First-principles data

cubic titanium trialuminide, (111) facet, 4.6 Å thick | PBEsol+DMFT | max. long-lived d moment (PM state) 0.406 Bohr magnetons | max. d-shell μ<sub>inst</sub> 1.692 Bohr magnetons
D019 Co<sub>3</sub>Mo, molybdenum-site titanium (TiMo), 1 in every 6 substituted | PBEsol+DMFT | max. long-lived d moment (PM state) 0.230 Bohr magnetons | max. d-shell μ<sub>inst</sub> 1.763 Bohr magnetons
PtCo<sub>2</sub>Te<sub>6</sub> (space group P-31m) | PBEsol+DMFT | max. long-lived d moment (PM state) 0.064 Bohr magnetons | max. d-shell μ<sub>inst</sub> 1.323 Bohr magnetons | mass enhancement m*/m 1.096
Cr<sub>3</sub>Se<sub>4</sub> (space group P-1) | PBEsol+DMFT | max. long-lived d moment (PM state) 3.839 Bohr magnetons | max. d-shell μ<sub>inst</sub> 3.989 Bohr magnetons
vanadium ditelluride (VTe<sub>2</sub>) (space group R3m) | PBEsol+DMFT | max. long-lived d moment (PM state) 0.781 Bohr magnetons | max. d-shell μ<sub>inst</sub> 2.013 Bohr magnetons | mass enhancement m*/m 1.781
Cr<sub>4</sub>MgS<sub>8</sub> (space group R-3m), chromium-site iron (FeCr) (site 2 of 2), 1 in every 8 substituted | PBEsol+DMFT | max. long-lived d moment (PM state) 2.925 Bohr magnetons | max. d-shell μ<sub>inst</sub> 3.191 Bohr magnetons
NbCo3 (space group Pmmn), (001) surface, 9.0 Å film | PBEsol+DMFT | max. long-lived d moment (PM state) 0.804 Bohr magnetons | max. d-shell μ<sub>inst</sub> 1.774 Bohr magnetons | mass enhancement m*/m 1.833
B8 aluminum phosphide, aluminum-site palladium (PdAl), 1 in every 24 substituted | PBEsol+DMFT | max. long-lived d moment (PM state) 0.020 Bohr magnetons | max. d-shell μ<sub>inst</sub> 0.863 Bohr magnetons
Fe<sub>11</sub>Si<sub>5</sub> (space group Pm-3m) | PBEsol+DMFT | max. long-lived d moment (PM state) 2.374 Bohr magnetons | max. d-shell μ<sub>inst</sub> 2.629 Bohr magnetons
Fe<sub>3</sub>S (space group I-4) | PBEsol+DMFT | max. long-lived d moment (PM state) 1.426 Bohr magnetons | max. d-shell μ<sub>inst</sub> 2.183 Bohr magnetons | mass enhancement m*/m 2.626
Co7Ni2 (space group P-31m), neutral Co vacancy (next to 6 Co and 6 Ni), 27-atom cell | PBEsol+DMFT | max. long-lived d moment (PM state) 0.953 Bohr magnetons | max. d-shell μ<sub>inst</sub> 1.675 Bohr magnetons
Cr<sub>3</sub>RbCs<sub>2</sub>Se<sub>6</sub> (space group Cm) | PBEsol+DMFT | max. long-lived d moment (PM state) 3.283 Bohr magnetons | max. d-shell μ<sub>inst</sub> 3.473 Bohr magnetons
PbIrNb (space group F-43m) | PBEsol+DMFT | max. long-lived d moment (PM state) 0.000 Bohr magnetons | max. d-shell μ<sub>inst</sub> 1.711 Bohr magnetons
TiSn<sub>2</sub>Te<sub>5</sub>Se (space group Cm) | PBEsol+DMFT | max. long-lived d moment (PM state) 0.187 Bohr magnetons | max. d-shell μ<sub>inst</sub> 1.559 Bohr magnetons | mass enhancement m*/m 1.053
NiCu<sub>3</sub>Te<sub>2</sub>Se<sub>2</sub> (space group Cmm2) | PBEsol+DMFT | max. long-lived d moment (PM state) 0.174 Bohr magnetons | max. d-shell μ<sub>inst</sub> 1.082 Bohr magnetons | mass enhancement m*/m 1.209
Ni (space group R-3m), (10-11) surface, 10.5 Å film | PBEsol+DMFT | max. long-lived d moment (PM state) 0.641 Bohr magnetons | max. d-shell μ<sub>inst</sub> 1.042 Bohr magnetons | mass enhancement m*/m 2.703
VMo<sub>2</sub>TiS<sub>8</sub> (space group P3m1) | PBEsol+DMFT | max. long-lived d moment (PM state) 0.495 Bohr magnetons | max. d-shell μ<sub>inst</sub> 1.819 Bohr magnetons
CrZnSF5 (space group P1), Ga substituting for Zn (4-fold site), 1 in 4 | PBEsol+DMFT | max. long-lived d moment (PM state) 2.937 Bohr magnetons | max. d-shell μ<sub>inst</sub> 3.015 Bohr magnetons
inverse spinel nickel aluminate (space group Imma), neutral lithium interstitial (Li<sub>i</sub>), periodic cell with 28 atoms | PBEsol+DMFT | max. long-lived d moment (PM state) 1.864 Bohr magnetons | max. d-shell μ<sub>inst</sub> 1.902 Bohr magnetons
AlNiCo<sub>2</sub> (space group P4/mmm) | PBEsol+DMFT | max. long-lived d moment (PM state) 0.718 Bohr magnetons | max. d-shell μ<sub>inst</sub> 1.541 Bohr magnetons
Ga<sub>4</sub>Mn<sub>3</sub> (space group R-3m), (10-11) facet, 10.6 Å thick | PBEsol+DMFT | max. long-lived d moment (PM state) 3.655 Bohr magnetons | max. d-shell μ<sub>inst</sub> 3.767 Bohr magnetons
PdNi<sub>3</sub>Co<sub>12</sub> (space group P-6m2) | PBEsol+DMFT | max. long-lived d moment (PM state) 0.824 Bohr magnetons | max. d-shell μ<sub>inst</sub> 1.630 Bohr magnetons | mass enhancement m*/m 2.175
CuPd<sub>2</sub>CoFe<sub>4</sub> (space group P4/mmm) | PBEsol+DMFT | max. long-lived d moment (PM state) 2.366 Bohr magnetons | max. d-shell μ<sub>inst</sub> 2.661 Bohr magnetons
RbCrSe2 (space group R3m), neutral Cu interstitial, 28-atom cell | PBEsol+DMFT | max. long-lived d moment (PM state) 3.471 Bohr magnetons | max. d-shell μ<sub>inst</sub> 3.644 Bohr magnetons
Co2Se3, (0001) film, about 10 Å thick, with Fe for the outermost Co | PBEsol+DMFT | max. long-lived d moment (PM state) 1.059 Bohr magnetons | max. d-shell μ<sub>inst</sub> 1.900 Bohr magnetons | mass enhancement m*/m 1.932
VIr3 (space group Pm-3m), As substituting for Ir, 1 in 24 | PBEsol+DMFT | max. long-lived d moment (PM state) 0.336 Bohr magnetons | max. d-shell μ<sub>inst</sub> 1.848 Bohr magnetons
GaCo<sub>2</sub>Ir (space group F-43m), (110) facet, 8.2 Å thick | PBEsol+DMFT | max. long-lived d moment (PM state) 1.816 Bohr magnetons | max. d-shell μ<sub>inst</sub> 1.998 Bohr magnetons | mass enhancement m*/m 4.971
NiFe<sub>2</sub>As (space group I4/mmm) | PBEsol+DMFT | max. long-lived d moment (PM state) 2.045 Bohr magnetons | max. d-shell μ<sub>inst</sub> 2.450 Bohr magnetons
Ga<sub>2</sub>Fe<sub>6</sub>B (space group P-62m) | PBEsol+DMFT | max. long-lived d moment (PM state) 1.684 Bohr magnetons | max. d-shell μ<sub>inst</sub> 2.255 Bohr magnetons
CoMnS3 (space group P21/m) | PBEsol+DMFT | max. long-lived d moment (PM state) 2.390 Bohr magnetons | max. d-shell μ<sub>inst</sub> 2.830 Bohr magnetons
Mn<sub>8</sub>Si (space group I4/mmm), neutral manganese vacancy (VMn) (next to 11 Mn and 1 Si), periodic cell with 27 atoms | PBEsol+DMFT | max. long-lived d moment (PM state) 1.374 Bohr magnetons | max. d-shell μ<sub>inst</sub> 2.380 Bohr magnetons
V<sub>2</sub>Ti<sub>2</sub>CN<sub>3</sub> (space group R-3m) | PBEsol+DMFT | max. long-lived d moment (PM state) 0.667 Bohr magnetons | max. d-shell μ<sub>inst</sub> 1.881 Bohr magnetons | mass enhancement m*/m 1.737